- ScInO3 [R-3, #148], Sc-site vacancy, in the growth regime where the defect forms most readily: r2SCAN with HSE06 band edges (remark: further charges may be stable) formation energy with Fermi level at valence band top (charge -3) 11.09 eV
- Gd11Y5O24 [C2], (110) surface, ending in GdO2 over Y2O2, GdO2, GdO3, 2 Gd and GdO3, from the bulk band edges: HSE06 ionization potential 5.82 eV
- wurtzite-kesterite CZSiS, Zn-site vacancy: r2SCAN with HSE06 band edges (remark: further charges may be stable) transition level above valence band (-1/-2) 0.49 eV, transition level below conduction band (-1/-2) 2.57 eV
- rhombohedral perovskite lanthanum aluminum oxide, Al-site vacancy neighboring Mg on the Al site: PBE0 binding energy (positive if they attract) (Mg_Al(-1) + v_Al(-3) → Mg_Al–v_Al(-4)) -0.56 eV
- Mg2Ti3O8(100) surface [C2/m, #12], outermost layer Mg, subsurface 4 O, from the bulk band edges: r²SCAN ionization potential 5.93 eV
- CuAu-I ordered In0.5Ga0.5As [P-4m2, #115], In-site vacancy neighboring Si on the Ga site, long-range-ordered alloy: r²SCAN (remark: Si_Ga–v_In(-1) can rearrange into a lower defect; Si_Ga–v_In can rearrange into a lower defect) transition level above valence band (0/-1) 0.08 eV
- Te (tellurium) [P63mc, #186]: r2SCAN+rVV10 nearest neighbours (Te–Te) 3.04 Å
- Ba2Ti7O16(11-23) surface [R-3, #148], outermost layer 2 O, subsurface 3 O, from the bulk band edges: r²SCAN electron affinity 3.30 eV
- ZnTa2(P2O7)3 [P21/c, #14], neutral O-site vacancy, Wyckoff position 4e at (0.14, 0.5, 0.4), O-rich limit: r²SCAN unrelaxed formation energy 4.27 eV, change of net moment 0.0 μB
- Ag2GaBSe4(102) surface [I-4, #82], outermost layer 2 Se, subsurface Ag2GaBSe, from the bulk band edges: HSE06 ionization potential 6.01 eV
- Zn3BeS4(110) surface [I-42m, #121], outermost layer ZnBeS2, subsurface S, from the bulk band edges: HSE06 electron affinity 2.91 eV
- BaNi9As5 [P63/mmc, #194], aluminum dissolved at low concentration: r²SCAN (remark: it replaces As; with a chemical potential of -1.15 eV for the replaced atom) heat of solution from its element -0.93 eV
- zinc-blende GaP [F-43m], interstitial P: r2SCAN with HSE06 band edges unpaired electrons (charge +3) 0.00, unpaired electrons (charge +2) 1, unpaired electrons (charge +1) 0.00, unpaired electrons (charge 0) 1, unpaired electrons (charge -1) 0.00
- Ca2MgAs2 [Cmc21, #36], As interstitial: r2SCAN+rVV10 with HSE06 band edges (remark: further charges may be stable) unpaired electrons (charge +2) 1, unpaired electrons (charge +1) 0.00, unpaired electrons (charge -1) 0.00
- hexagonal Laves phase TaCr2, silicon dissolved at low concentration: r²SCAN (remark: it replaces Cr) heat of solution at saturation -0.14 eV, change of volume -1.1 Å³ per solute atom
- Y2Hf2O5Se2 [I4/mmm], Zr on Y's site: r2SCAN with HSE06 band edges unpaired electrons (charge +1) 0.00, unpaired electrons (charge 0) 1, unpaired electrons (charge -1) 2